DFT results

| Compound | Symmetry | System | Functional | Remark | Result |
|---|---|---|---|---|---|
| C49-Si2Ti | - | - | LDA | - | N(E) within ~0.2 eV of EF 0.267 states/eV per atom |
| Sn | P63/mmc | - | WC | doubtful | N(E) within ~0.2 eV of EF 0.054 states/eV per atom |
| rock-salt TiN | Fm-3m | - | GGA-PBE | - | N(E) within ~0.2 eV of EF 0.428 states/eV per atom; mean Fermi velocity ⟨vF⟩ 6.971 10⁵ m/s |
| monoclinic GePdPt3Si3 | Pm | - | revPBE | - | N(E) within ~0.2 eV of EF 0.255 states/eV per atom |
| HfTiSi2 | Pmc21 | -3% uniaxial strain along [010] | GGA-PBE | - | N(E) within ~0.2 eV of EF 0.255 states/eV per atom |
| orthorhombic Ge5Sn | Imm2 | +2.4% (100) biaxial strain | GGA-PBEsol | - | N(E) within ~0.2 eV of EF 0.060 states/eV per atom; E(ε) − E(0) 11.21 meV per atom; half-trace of the in-plane stress tensor (compression negative) 2.998 GPa |
| NiAs-type MoN | P63/mmc | +1.5% biaxial strain in the (11-20) plane | GGA-PBEsol | - | N(E) within ~0.2 eV of EF 0.491 states/eV per atom; mean Fermi velocity ⟨vF⟩ 6.743 10⁵ m/s; E(ε) − E(0) 10.44 meV per atom; half-trace of the in-plane stress tensor (compression negative) 11.36 GPa |
| monoclinic Pt2Si4TiZr | Pm | -0.75% (010) biaxial strain | MS2 | - | N(E) within ~0.2 eV of EF 0.343 states/eV per atom |
| B2 PdCu | Pm-3m | - | r²SCAN | doubtful | N(E) within ~0.2 eV of EF 0.587 states/eV per atom |
| tetragonal Al2Cd | I4/mmm | - | r²SCAN | doubtful | N(E) within ~0.2 eV of EF 0.351 states/eV per atom |
| tetragonal CdHg2 | I4/mmm | - | LDA | - | N(E) within ~0.2 eV of EF 0.296 states/eV per atom |
| ZrTaN2 | P-3m1 | - | LDA | - | N(E) within ~0.2 eV of EF 0.404 states/eV per atom; mean Fermi velocity ⟨vF⟩ 5.173 10⁵ m/s |
| PtNi3In4 | R3 | - | LDA (VWN) | - | N(E) within ~0.2 eV of EF 0.418 states/eV per atom |
| LaNi2Ge2 | I4/mmm | - | WC | - | N(E) within ~0.2 eV of EF 0.821 states/eV per atom |
| tetragonal AlBi2O6Ru | P4/mmm | at 8 GPa | r²SCAN | - | N(E) within ~0.2 eV of EF 0.202 states/eV per atom; degree of spin polarisation around EF -63.15 %; maximum spin magnetic moment on a single atom 0.689 μ_B |
| LaCrGe3 | P63/mmc | no spin | GGA-PBE | - | N(E) within ~0.2 eV of EF 0.723 states/eV per atom; energy referenced to the state obtained from a ferromagnetic (FM) initial guess 181.6 meV per Cr atom |
| Cr6CdGe | Pm-3 | +1.6% biaxial strain in the (001) plane, other dimensions held | GGA-PBEsol | - | N(E) within ~0.2 eV of EF 0.713 states/eV per atom; E(ε) − E(0) 8.943 meV per atom; half-trace of the in-plane stress tensor (compression negative) 7.212 GPa |
| TiIn3N4 | Pm-3m | - | GGA-PBEsol | - | N(E) within ~0.2 eV of EF 0.392 states/eV per atom |
| rhombohedral CoNi3Sn4 | R3 | - | LDA | - | N(E) within ~0.2 eV of EF 0.546 states/eV per atom |
| S2Se2VW | - | isolated sheet | MS2 | - | N(E) within ~0.2 eV of EF 0.522 states/eV per atom |
| tetragonal HfMnO6Sr2 | P4/mmm | [001] axis strained uniaxially by -3% | TPSS | not the ground state; doubtful | N(E) within ~0.2 eV of EF 0.145 states/eV per atom; degree of spin polarisation around EF 70.33 % |
| orthorhombic CSi | Pmma | at 8 GPa | r²SCAN | - | N(E) within ~0.2 eV of EF 0.279 states/eV per atom; mean Fermi velocity ⟨vF⟩ 6.402 10⁵ m/s |
| rhombohedral C2CoNiO6 | R-3 | - | GGA-PBEsol | - | N(E) within ~0.2 eV of EF 0.424 states/eV per atom; degree of spin polarisation around EF -98.99 %; maximum spin magnetic moment on a single atom 2.521 μ_B |
| orthorhombic O4TaW | Cmmm | - | rSCAN | - | N(E) within ~0.2 eV of EF 0.482 states/eV per atom |
| hexagonal close-packed Os | - | +1.5% (0001) biaxial strain | GGA-PBEsol | - | N(E) within ~0.2 eV of EF 0.584 states/eV per atom; mean Fermi velocity ⟨vF⟩ 7.787 10⁵ m/s; E(ε) − E(0) 16.91 meV per atom; half-trace of the in-plane stress tensor (compression negative) 12.42 GPa |
| hexagonal C2SbV | P6_3mc | - | r²SCAN | - | N(E) within ~0.2 eV of EF 0.550 states/eV per atom |
| HfTe2 | P-3m1 | - | PBE+D3(BJ) | - | N(E) within ~0.2 eV of EF 0.297 states/eV per atom; mean Fermi velocity ⟨vF⟩ 5.127 10⁵ m/s; Voigt–Reuss–Hill shear modulus 25.73 GPa; Hill-averaged Young's modulus 61.13 GPa; stiffness matrix element C11 78.84 GPa; stiffness matrix element C12 14.00 GPa |
| HfNbS4 | - | sheet, -1.2% uniaxial strain along a shortest lattice vector | GGA-PBEsol | - | N(E) within ~0.2 eV of EF 0.339 states/eV per atom; E(ε) − E(0) 1.598 meV per atom; uniaxial stress as force per unit width (positive for tension) -1.135 N/m |
| Fe2CoPd | P2/m | - | LDA | - | N(E) within ~0.2 eV of EF 1.061 states/eV per atom; mean Fermi velocity ⟨vF⟩ 2.582 10⁵ m/s; degree of spin polarisation around EF -68.66 %; maximum spin magnetic moment on a single atom 2.637 μ_B |
| rhombohedral Al2Cu2Rh | R3m | - | GGA-PBEsol | - | N(E) within ~0.2 eV of EF 0.464 states/eV per atom |
| tetragonal NbO6Pb2Zr | P4mm | +2.4% biaxial (001) strain at constant perpendicular cell length | GGA-PBE | - | N(E) within ~0.2 eV of EF 0.279 states/eV per atom |
| orthorhombic CCrS | Pmn2_1 | - | GGA-PBEsol | - | N(E) within ~0.2 eV of EF 0.642 states/eV per atom |